{"compound": "Zr3TaSe8", "space_group": "P-3m1", "method": "r²SCAN+D4", "volumetric mass density [g/cc]": 6.02, "ΔE vs. competing phases [meV atom⁻¹]": 30, "N(EF) [per eV per atom]": 0.41}
{"compound": "ZrZnIn", "space_group": "Cmmm", "method": "r2SCAN meta-GGA", "volumetric mass density [g/cc]": 7.67, "ΔE vs. competing phases [meV atom⁻¹]": 23, "E_coh [eV per atom]": 3.55, "N(EF) [per eV per atom]": 0.41}
{"compound": "hashemite (barium chromate(VI))", "method": "r2SCAN meta-GGA", "volumetric mass density [g/cc]": 4.55, "ΔE vs. competing phases [meV atom⁻¹]": -177, "E_coh [eV per atom]": 5.40, "measured": "density = 4.498 g/cm³ (293 K)"}
{"compound": "Mo2OsB2", "space_group": "Pnnm", "method": "r2SCAN meta-GGA", "volumetric mass density [g/cc]": 12.08, "E_coh [eV per atom]": 6.69, "N(EF) [per eV per atom]": 0.56}
{"compound": "monoclinic trinickel bis(arsenate)", "method": "r²SCAN+U", "volumetric mass density [g/cc]": 5.35, "ΔE vs. competing phases [meV atom⁻¹]": -23, "measured": "density = 5.37 g/cm³ (monoclinic)"}
{"compound": "LiAg14In", "space_group": "Amm2", "method": "r2SCAN meta-GGA", "volumetric mass density [g/cc]": 9.73, "ΔE vs. competing phases [meV atom⁻¹]": 11, "E_coh [eV per atom]": 2.80, "N(EF) [per eV per atom]": 0.26}
{"compound": "HgInPTe", "space_group": "R3m", "method": "r²SCAN+rVV10", "volumetric mass density [g/cc]": 6.65, "ΔE vs. competing phases [meV atom⁻¹]": 51, "E_coh [eV per atom]": 2.57}
{"compound": "Pa15ZrN16", "space_group": "Im-3m", "method": "r2SCAN meta-GGA", "volumetric mass density [g/cc]": 13.15, "ΔE vs. competing phases [meV atom⁻¹]": 8, "E_coh [eV per atom]": 7.30, "N(EF) [per eV per atom]": 0.54}
{"compound": "NbNi2Al5", "space_group": "I4/mmm", "method": "r2SCAN meta-GGA", "volumetric mass density [g/cc]": 5.19, "ΔE vs. competing phases [meV atom⁻¹]": 28, "E_coh [eV per atom]": 4.77, "N(EF) [per eV per atom]": 0.28}
{"compound": "Mn5Co3", "space_group": "Im-3m", "method": "r2SCAN meta-GGA", "volumetric mass density [g/cc]": 7.69, "ΔE vs. competing phases [meV atom⁻¹]": 71, "E_coh [eV per atom]": 3.94, "N(EF) [per eV per atom]": 0.16}
{"compound": "Li2CdSb", "space_group": "Fm-3m", "method": "r²SCAN+rVV10", "volumetric mass density [g/cc]": 5.41, "ΔE vs. competing phases [meV atom⁻¹]": 107, "E_coh [eV per atom]": 2.27, "N(EF) [per eV per atom]": 0.23}
{"compound": "Ti47ReIn16", "space_group": "Cm", "method": "GGA-PBEsol", "volumetric mass density [g/cc]": 6.38, "ΔE vs. competing phases [meV atom⁻¹]": 14, "N(EF) [per eV per atom]": 0.71}